Simulation summary

Formula & System & Theory & Remark & Result \\
\hline
bare amorphous Al2O3 & C atom (in C2H5O; bonded to 3 H and C) of reacted EtOH (split into C2H5O (on Al) and H (on O)), coverage 0.90 per nm² & r2SCAN on r2SCAN+rVV10 geometries & one small patch, and a learned potential made the glass; other products may be lower & Bader charge on C in the ground state 0.02 e; C Bader charge (core-hole state, incl. hole charge) -1.10 e; increase in the adsorbate's Bader electron population with the core hole (an overestimate of the charge transfer) 0.07 \\
SiO₂ (amorphous, dried, strained and exposed Si, free OH: 1.4/nm²) & C atom (bonded to 2 H and 2 C) of intact adsorbed (3-aminopropyl)triethoxysilane, coverage = 0.69/nm2 & r2SCAN on r2SCAN+rVV10 geometries & one small patch, and a learned potential made the glass; the surface is metastable, as it has a lower form & Bader charge on C in the ground state 0.06 e; C Bader charge (core-hole state, incl. hole charge) -1.04 e; increase in the adsorbate's Bader electron population with the core hole (an overestimate of the charge transfer) 0.09 \\
hydroxylated m-ZrO₂(1̄11) slab with 4.5 bridge-bonded OH per nm² of surface & C atom (bonded to O and Co; one of 6 alike) of intact adsorbed dicobalt hexacarbonyl tert-butylacetylene, coverage = 0.75/nm2 & r2SCAN on r2SCAN+rVV10 geometries & at best metastable, as a reacted form is lower; less sure, as electrons probably drifted into a level that the hole pulls down & C Bader charge (core-hole state, incl. hole charge) 0.46 e; increase in the adsorbate's Bader electron population with the core hole (an overestimate of the charge transfer) 0.19 \\